Computed values

Calculations on Ru self-diffusion along the coincidence interface of Ru(0001) with Ti(0001) (matched at 16:13 surface cells, rotated by 13.9°, Ti strained by 2.2% and 2.2%) with PBEsol (remark: the same calculation in r2SCAN missed its lab check; an idealized interface; metastable, as the host can rebuild around the defect) yield an E$_m$ of the Ru vacancy along [2$\bar{1}$$\bar{1}$0] of 1.22 eV, an E$_m$ of the Ru vacancy along [01$\bar{1}$0] of 1.22 eV, a Ru self-interstitial E$_m$ ∥ [2$\bar{1}$$\bar{1}$0] of 0.65 eV and a Ru self-interstitial E$_m$ ∥ [01$\bar{1}$0] of 0.65 eV.
With r2SCAN, we obtain for Ru self-diffusion along the coincidence interface of Ru(0001) with N-terminated WC-type TaN(0001) (matched at 16:13 surface cells, rotated by 13.9°, TaN strained by 2.2% and 2.2%) (remark: this method missed its lab check; an idealized interface) an E$_m$ of the Ru vacancy along [2$\bar{1}$$\bar{1}$0] of 1.88 eV, an E$_m$ of the Ru vacancy along [01$\bar{1}$0] of 1.88 eV, a Ru self-interstitial E$_m$ ∥ [2$\bar{1}$$\bar{1}$0] of 1.13 eV and a Ru self-interstitial E$_m$ ∥ [01$\bar{1}$0] of 1.13 eV.
Calculations on Ru self-diffusion along the Σ13 (31-40)[0001] symmetric tilt grain boundary in hcp Ru with r2SCAN (remark: this method missed its lab check) yield an E$_m$ of the Ru vacancy along [0001] of 1.08 eV, an E$_m$ of the Ru vacancy along [5$\bar{7}$20] of 1.25 eV and a Ru self-interstitial E$_m$ ∥ [0001] of 0.59 eV.